Computed values

When Ba4SiP4 (P-43n, #218) is calculated with r2SCAN+rVV10, the stiffness matrix element C11 is 89.1 GPa, the stiffness matrix element C12 is 23.5 GPa and the stiffness matrix element C44 is 18.1 GPa. When ZrNbMo (I4mm) is calculated with r2SCAN meta-GGA, the stiffness matrix element C11 is 258 GPa, the stiffness matrix element C12 is 111 GPa, the stiffness matrix element C13 is 97.5 GPa, the stiffness matrix element C33 is 254 GPa, the stiffness matrix element C44 is -1.1 GPa and the stiffness matrix element C66 is 0.8 GPa. We ran r2SCAN meta-GGA on Ba2AgAu3Al4 (P-4m2, #115) and found that its stiffness matrix element C11 is 119 GPa, its stiffness matrix element C12 is 32.1 GPa, its stiffness matrix element C13 is 60.9 GPa, its stiffness matrix element C33 is 81.8 GPa, its stiffness matrix element C44 is 25.5 GPa and its stiffness matrix element C66 is 12.3 GPa. We ran r2SCAN+rVV10 on C14H14CoN2O8 (P-1, #2) and found that its stiffness matrix element C24 is -4.6 GPa, its stiffness matrix element C25 is 1.3 GPa, its stiffness matrix element C26 is -5.7 GPa, its stiffness matrix element C34 is -29.2 GPa, its stiffness matrix element C35 is 18.5 GPa and its stiffness matrix element C36 is -4.6 GPa. When Fe4PdPt3 (Pmmm, #47) is calculated with r2SCAN meta-GGA, the stiffness matrix element C44 is 139 GPa, the stiffness matrix element C55 is 102 GPa and the stiffness matrix element C66 is 102 GPa. When ZnMoTeO6 (P21212, #18) is calculated with r2SCAN+rVV10, the stiffness matrix element C44 is 19.9 GPa, the stiffness matrix element C55 is 21.8 GPa and the stiffness matrix element C66 is 51.1 GPa. We ran r2SCAN meta-GGA on Sr8ZnGa2 (C2/m, #12) and found that its stiffness matrix element C11 is 24.5 GPa, its stiffness matrix element C12 is 13.6 GPa, its stiffness matrix element C13 is 9.8 GPa, its stiffness matrix element C22 is 35.5 GPa, its stiffness matrix element C23 is 14.6 GPa and its stiffness matrix element C33 is 31.8 GPa. We ran r2SCAN meta-GGA on CaP6N12H4 (Cmce, #64) and found that its stiffness matrix element C11 is 220 GPa, its stiffness matrix element C12 is 70.8 GPa, its stiffness matrix element C13 is 46.1 GPa, its stiffness matrix element C22 is 249 GPa, its stiffness matrix element C23 is 42.1 GPa and its stiffness matrix element C33 is 170 GPa. When LaCuMg2Se4 (Cmcm, #63) is calculated with r2SCAN meta-GGA, the stiffness matrix element C11 is 135 GPa, the stiffness matrix element C12 is 40.1 GPa, the stiffness matrix element C13 is 44.9 GPa, the stiffness matrix element C22 is 108 GPa, the stiffness matrix element C23 is 49.7 GPa and the stiffness matrix element C33 is 94.6 GPa. When C16H24Cl2N2O4 (P-1, #2) is calculated with r2SCAN+rVV10, the stiffness matrix element C44 is 16.2 GPa, the stiffness matrix element C55 is 10.0 GPa, the stiffness matrix element C66 is 14.3 GPa, the stiffness matrix element C14 is 0.8 GPa, the stiffness matrix element C15 is 2.5 GPa and the stiffness matrix element C16 is 2.0 GPa. We ran r2SCAN meta-GGA on Zr3CAs (Cmcm, #63) and found that its stiffness matrix element C11 is 303 GPa, its stiffness matrix element C12 is 99.5 GPa, its stiffness matrix element C13 is 93.0 GPa, its stiffness matrix element C22 is 217 GPa, its stiffness matrix element C23 is 112 GPa and its stiffness matrix element C33 is 306 GPa. When LaYCu2O4 (P-3m1) is calculated with r2SCAN meta-GGA, the stiffness matrix element C11 is 168 GPa, the stiffness matrix element C12 is 70.9 GPa, the stiffness matrix element C13 is 87.3 GPa, the stiffness matrix element C33 is 241 GPa, the stiffness matrix element C44 is 11.6 GPa and the stiffness matrix element C14 is -1.1 GPa. When Ca2Sn2Bi (P4/mbm, #127) is calculated with r2SCAN+rVV10, the stiffness matrix element C11 is 68.3 GPa, the stiffness matrix element C12 is 59.7 GPa, the stiffness matrix element C13 is 19.4 GPa, the stiffness matrix element C33 is 78.8 GPa, the stiffness matrix element C44 is 20.7 GPa and the stiffness matrix element C66 is 24.9 GPa. When monoclinic vanadium sesquioxide is calculated with r2SCAN+U, the stiffness matrix element C44 is 108 GPa, the stiffness matrix element C55 is 107 GPa, the stiffness matrix element C66 is 84.9 GPa, the stiffness matrix element C15 is -5.7 GPa, the stiffness matrix element C25 is -11.6 GPa and the stiffness matrix element C35 is -5.9 GPa. We ran r2SCAN+rVV10 on TiNiBi (Pmma, #51) (remark: elastically unstable) and found that its stiffness matrix element C11 is 105 GPa, its stiffness matrix element C12 is 76.8 GPa, its stiffness matrix element C13 is 31.3 GPa, its stiffness matrix element C22 is 180 GPa, its stiffness matrix element C23 is 9.3 GPa and its stiffness matrix element C33 is 71.0 GPa. We ran r2SCAN+rVV10 on Re2O4Cl5 (P1, #1) and found that its stiffness matrix element C11 is 19.3 GPa, its stiffness matrix element C12 is 7.2 GPa, its stiffness matrix element C13 is 8.5 GPa, its stiffness matrix element C22 is 23.5 GPa, its stiffness matrix element C23 is 8.2 GPa and its stiffness matrix element C33 is 26.3 GPa. When C12H24Cl2CuN4O18Sr2 (P-1, #2) is calculated with r2SCAN+rVV10, the stiffness matrix element C45 is 2.1 GPa, the stiffness matrix element C46 is -2.9 GPa and the stiffness matrix element C56 is -0.5 GPa. When Ca2MgPt4Ge3 (P-4m2, #115) is calculated with r2SCAN meta-GGA (remark: elastically unstable), the stiffness matrix element C11 is 127 GPa, the stiffness matrix element C12 is 75.1 GPa, the stiffness matrix element C13 is 109 GPa, the stiffness matrix element C33 is 167 GPa, the stiffness matrix element C44 is 40.7 GPa and the stiffness matrix element C66 is -8.7 GPa. We ran r2SCAN meta-GGA on Zr2Fe3Co (R-3m, #166) and found that its stiffness matrix element C11 is 235 GPa, its stiffness matrix element C12 is 85.2 GPa, its stiffness matrix element C13 is 87.0 GPa, its stiffness matrix element C33 is 272 GPa, its stiffness matrix element C44 is 70.6 GPa and its stiffness matrix element C14 is 14.8 GPa. When Sc2Pt3Si2 (Pbam, #55) is calculated with r2SCAN meta-GGA, the stiffness matrix element C11 is 267 GPa, the stiffness matrix element C12 is 119 GPa, the stiffness matrix element C13 is 132 GPa, the stiffness matrix element C22 is 335 GPa, the stiffness matrix element C23 is 109 GPa and the stiffness matrix element C33 is 293 GPa. When Ba5Nd8Mn4O21 (I4/m, #87) is calculated with r2SCAN+U, the stiffness matrix element C16 is 4.3 GPa. When NiPdO (P4/mmm, #123) is calculated with r2SCAN meta-GGA, the stiffness matrix element C11 is 288 GPa, the stiffness matrix element C12 is 150 GPa, the stiffness matrix element C13 is 87.2 GPa, the stiffness matrix element C33 is 297 GPa, the stiffness matrix element C44 is 12.7 GPa and the stiffness matrix element C66 is 51.4 GPa. We ran r2SCAN meta-GGA on Ca4RhGa (C2/c) and found that its stiffness matrix element C46 is 4.5 GPa. When TiCuAuZn (F-43m, #216) is calculated with r2SCAN meta-GGA, the stiffness matrix element C11 is 154 GPa, the stiffness matrix element C12 is 146 GPa and the stiffness matrix element C44 is 75.2 GPa.